DFT results

amorphous multicomponent oxide with In, Ga and Zn cations in a mole ratio of 2:1:1, O atom (bonded to 2 In, 1 Ga and 1 Zn; 3.95 Å from the defect) at an O vacancy holding one H (charge -1; as H on metal; the missing O was bonded to 1 In, 1 Ga and 2 Zn; nearest metals In at 1.8 Å, Zn at 2.0 Å, Zn at 2.3 Å, Ga at 2.7 Å and Ga at 3.5 Å) by DFT-r2SCAN (remark: such values missed their lab check; a learned potential made the glass; it may ionize in a larger cell; metals trap two of the electrons, and in HSE06 such forms are almost never as stable as charge +1; the sign means little, as η is near 1) => NQCC C_Q for ¹⁷O 0.62 MHz, quadrupolar asymmetry parameter ηQ 0.95
amorphous multicomponent oxide with In, Ga and Zn cations in a mole ratio of 2:3:1, O atom (bonded to 1 In, 1 Ga and 1 Zn; 2.74 Å from the defect) at an O vacancy holding one H (charge +1; as H on metal; the missing O was bonded to 1 In, 2 Ga and 1 Zn; nearest metals Ga at 2.0 Å, Ga at 2.2 Å, Zn at 2.2 Å, In at 2.6 Å and Ga at 2.9 Å) by DFT-r2SCAN (remark: such values missed their lab check; a learned potential made the glass; includes a lasting rearrangement of the glass) => NQCC C_Q for ¹⁷O 5.84 MHz, quadrupolar asymmetry parameter ηQ 0.46
amorphous multicomponent oxide with In, Ga and Zn cations in a mole ratio of 4:1:1, O atom (bonded to 3 In and 1 Zn; 2.80 Å from the defect) at an O vacancy holding one H (charge +1; as H on metal; the missing O was bonded to 2 In, 1 Ga and 1 Zn; nearest metals In at 2.1 Å, Ga at 2.1 Å, In at 2.2 Å, Zn at 2.4 Å and Zn at 3.4 Å) by LAK on r2SCAN geometries (remark: such values missed their lab check; a learned potential made the glass) => NQCC C_Q for ¹⁷O -3.50 MHz
amorphous-phase InGaZnO4, O atom (bonded to 2 In, 1 Ga and 1 Zn at 1.85 to 2.32 Å), defect-free, quenched sample 8 by HSE06 on r2SCAN geometries (remark: such values missed their lab check; a learned potential made the glass) => NQCC C_Q for ¹⁷O 2.86 MHz
amorphous Ga-Zn oxide (Ga:Zn = 1:2), O atom (bonded to 4 Zn; 3.08 Å from the defect) at an O vacancy holding one H (charge +1; as H on metal; the missing O was bonded to 4 Zn; nearest metals Zn at 1.8 Å, Zn at 2.0 Å, Zn at 2.5 Å, Zn at 3.0 Å and Ga at 3.0 Å) by LAK on r2SCAN geometries (remark: such values missed their lab check; a learned potential made the glass) => NQCC C_Q for ¹⁷O -2.18 MHz
amorphous multicomponent oxide with In, Ga and Zn cations in a mole ratio of 1:3:2, O atom (bonded to 3 Ga and 1 Zn; to 2 Ga and 1 Zn without the defect; 2.51 Å from the defect) at an O vacancy holding two H (charge 0; as two H on metals; the missing O was bonded to 2 Ga and 1 Zn; nearest metals Ga at 1.9 Å, Ga at 2.0 Å, Zn at 2.2 Å, Ga at 3.1 Å and Ga at 3.2 Å) by DFT-r2SCAN (remark: such values missed their lab check; a learned potential made the glass) => NQCC C_Q for ¹⁷O -4.29 MHz, quadrupolar asymmetry parameter ηQ 0.64
amorphous multicomponent oxide with In, Ga and Zn cations in a mole ratio of 1:3:6, O atom (bonded to 1 In and 3 Zn; 3.11 Å from the defect) at an O vacancy holding one H (charge +1; as H on metal; the missing O was bonded to 1 Ga and 3 Zn; nearest metals Zn at 1.8 Å, Zn at 1.9 Å, Zn at 2.3 Å, Ga at 2.8 Å and Zn at 3.3 Å) by DFT-r2SCAN (remark: such values missed their lab check; a learned potential made the glass) => NQCC C_Q for ¹⁷O -2.84 MHz, quadrupolar asymmetry parameter ηQ 0.55
amorphous multicomponent oxide with In, Ga and Zn cations in a mole ratio of 3:2:1, O atom (bonded to 3 In; 2.86 Å from the defect) at an O vacancy (charge +2; the missing O was bonded to 3 In and 1 Ga; nearest metals In at 2.1 Å, In at 2.5 Å, In at 2.5 Å, Ga at 2.8 Å and Ga at 3.7 Å) by HSE06 on r2SCAN geometries (remark: such values missed their lab check; a learned potential made the glass) => NQCC C_Q for ¹⁷O 6.24 MHz
amorphous In-Ga-Zn oxide (In:Ga:Zn = 3:1:1), O atom (bonded to 1 In, 2 Ga and 1 Zn at 1.92 to 2.28 Å), defect-free, quenched sample 2 by r2SCAN with semicore states (remark: such values missed their lab check; a learned potential made the glass) => NQCC C_Q for ¹⁷O -2.26 MHz
amorphous multicomponent oxide with In, Ga and Zn cations in a mole ratio of 3:1:2, O atom (bonded to 2 In and 1 Ga; to 3 In and 1 Ga without the defect; 2.90 Å from the defect) at an O vacancy holding one H (charge +1; as H on metal; the missing O was bonded to 2 In, 1 Ga and 1 Zn; nearest metals Zn at 1.8 Å, In at 2.0 Å, In at 2.1 Å, Ga at 2.8 Å and Ga at 3.5 Å) by HSE06 on r2SCAN geometries (remark: such values missed their lab check; a learned potential made the glass) => NQCC C_Q for ¹⁷O 4.18 MHz
amorphous In-Zn mixed oxide with a molar In-to-Zn ratio of 1:2, O atom (bonded to 1 In and 3 Zn; to 1 In and 2 Zn without the defect; 3.61 Å from the defect) at an O vacancy holding two H (charge 0; as two H on metals; the missing O was bonded to 4 In; nearest metals In at 2.3 Å, In at 2.6 Å, In at 2.6 Å, In at 2.8 Å and Zn at 3.0 Å) by LAK on r2SCAN geometries (remark: such values missed their lab check; a learned potential made the glass) => NQCC C_Q for ¹⁷O -1.21 MHz
amorphous In-Zn oxide (In:Zn = 5:1), O atom (bonded to 3 In; 3.99 Å from the defect) at an O vacancy holding two H (charge 0; as two H on metals; the missing O was bonded to 3 In; nearest metals In at 2.0 Å, In at 2.1 Å, In at 2.3 Å, In at 2.8 Å and In at 3.3 Å) by HSE06 on r2SCAN geometries (remark: such values missed their lab check; a learned potential made the glass) => NQCC C_Q for ¹⁷O 5.60 MHz
amorphous multicomponent oxide with In, Ga and Zn cations in a mole ratio of 5:1:3, O atom (bonded to 2 In and 2 Zn; 3.00 Å from the defect) at an O vacancy (charge +2; the missing O was bonded to 3 In and 1 Zn; nearest metals In at 2.3 Å, In at 2.3 Å, Zn at 2.6 Å, In at 2.6 Å and In at 3.7 Å) by DFT-r2SCAN (remark: such values missed their lab check; a learned potential made the glass) => NQCC C_Q for ¹⁷O -2.80 MHz, quadrupolar asymmetry parameter ηQ 0.77
amorphous In-Zn mixed oxide with a molar In-to-Zn ratio of 1:3, O atom (bonded to 2 In and 2 Zn at 2.00 to 2.16 Å), defect-free, quenched sample 3 by r2SCAN with semicore states (remark: such values missed their lab check; a learned potential made the glass) => NQCC C_Q for ¹⁷O 2.47 MHz
amorphous-phase Ga2O3, O atom (bonded to 4 Ga; 3.59 Å from the defect) at interstitial H (charge -1; as H on metal; nearest metals Ga at 1.6 Å, Ga at 2.5 Å, Ga at 2.6 Å, Ga at 2.8 Å and Ga at 3.7 Å) by DFT-r2SCAN (remark: such values missed their lab check; a learned potential made the glass; usually not the lowest form at this charge; includes a lasting rearrangement of the glass) => NQCC C_Q for ¹⁷O -2.71 MHz, quadrupolar asymmetry parameter ηQ 0.75
amorphous In-Ga mixed oxide with a molar In-to-Ga ratio of 1:1, O atom (bonded to 2 In and 1 Ga; 3.69 Å from the defect) at an O vacancy (charge +2; the missing O was bonded to 1 In and 2 Ga; nearest metals Ga at 2.3 Å, Ga at 2.3 Å, Ga at 2.6 Å, Ga at 2.8 Å and In at 3.1 Å) by DFT-r2SCAN (remark: such values missed their lab check; a learned potential made the glass) => NQCC C_Q for ¹⁷O 4.21 MHz, quadrupolar asymmetry parameter ηQ 0.25
amorphous multicomponent oxide with In, Ga and Zn cations in a mole ratio of 5:1:6, O atom (bonded to 1 In and 3 Zn; 2.82 Å from the defect) at interstitial H (charge -1; as H on metal; nearest metals In at 2.1 Å, In at 2.2 Å, In at 2.2 Å, In at 2.9 Å and Zn at 2.9 Å) by HSE06 on r2SCAN geometries (remark: such values missed their lab check; a learned potential made the glass; usually not the lowest form at this charge) => NQCC C_Q for ¹⁷O -3.35 MHz
amorphous In-Ga oxide (In:Ga = 2:1), O atom (bonded to 2 In and 1 Ga at 1.91 to 2.19 Å), defect-free, quenched sample 1 by LAK on r2SCAN geometries (remark: such values missed their lab check; a learned potential made the glass) => NQCC C_Q for ¹⁷O 4.27 MHz
amorphous multicomponent oxide with In, Ga and Zn cations in a mole ratio of 1:4:1, O atom (bonded to 1 In and 2 Ga; 3.39 Å from the defect) at interstitial H (charge +1; as a hydroxyl; nearest metals In at 2.4 Å, Ga at 2.5 Å, Ga at 2.6 Å, Ga at 2.8 Å and Ga at 3.0 Å) by HSE06 on r2SCAN geometries (remark: such values missed their lab check; a learned potential made the glass) => NQCC C_Q for ¹⁷O 6.54 MHz
amorphous multicomponent oxide with In, Ga and Zn cations in a mole ratio of 4:2:3, O atom (bonded to 2 In and 2 Zn at 2.09 to 2.14 Å), defect-free, quenched sample 2 by DFT-r2SCAN (remark: such values missed their lab check; a learned potential made the glass) => NQCC C_Q for ¹⁷O 2.37 MHz, quadrupolar asymmetry parameter ηQ 0.07
amorphous multicomponent oxide with In, Ga and Zn cations in a mole ratio of 2:1:2, O atom (bonded to 1 In, 1 Ga and 1 Zn; 3.75 Å from the defect) at interstitial H (charge -1; as a hydroxyl; nearest metals Zn at 2.3 Å, Ga at 2.5 Å, Ga at 2.5 Å, Zn at 2.6 Å and Zn at 2.8 Å) by DFT-r2SCAN (remark: such values missed their lab check; a learned potential made the glass; metals trap two of the electrons, and in HSE06 such forms are almost never as stable as charge +1) => NQCC C_Q for ¹⁷O 4.21 MHz, quadrupolar asymmetry parameter ηQ 0.74
amorphous Ga-Zn oxide (Ga:Zn = 1:1), O atom (bonded to 2 Ga and 2 Zn at 1.92 to 2.21 Å), defect-free, quenched sample 1 by HSE06 on r2SCAN geometries (remark: such values missed their lab check; a learned potential made the glass) => NQCC C_Q for ¹⁷O -2.81 MHz
amorphous In-Ga oxide (In:Ga = 3:1), O atom (bonded to 3 In and 1 Ga; 3.08 Å from the defect) at an O vacancy (charge 0; the missing O was bonded to 1 In and 2 Ga; nearest metals Ga at 1.5 Å, In at 1.9 Å, Ga at 2.4 Å, Ga at 2.7 Å and Ga at 3.5 Å) by HSE06 on r2SCAN geometries (remark: such values missed their lab check; a learned potential made the glass) => NQCC C_Q for ¹⁷O 2.82 MHz
amorphous Ga-Zn mixed oxide with a molar Ga-to-Zn ratio of 5:1, O atom (bonded to 3 Ga; 2.81 Å from the defect) at interstitial H (charge -1; as H on metal; nearest metals Ga at 1.6 Å, Ga at 2.1 Å, Ga at 3.0 Å, Ga at 3.1 Å and Zn at 3.3 Å) by DFT-r2SCAN (remark: such values missed their lab check; a learned potential made the glass; usually not the lowest form at this charge; includes a lasting rearrangement of the glass) => NQCC C_Q for ¹⁷O 5.18 MHz, quadrupolar asymmetry parameter ηQ 0.23